First-principles data

| compound | case | functional | remark | E(-1/-2) − EV, with EV of amorphous HfO2 [eV] | (-1/-2) charge transition level below the CBM of amorphous HfO2 [eV] |
|---|---|---|---|---|---|
| interstitial O near the interface of amorphous HfO2 on amorphous In3GaZn2O8 | 0.9 Å into the amorphous HfO2 from interface 1, bonded to 2 Hf + 1 O at charge +1, bonded to 1 Hf + 1 In + 1 Zn at charge -2 | HSE06 | one site in one model; a metastable level; this method missed its lab check | 1.64 | 3.92 |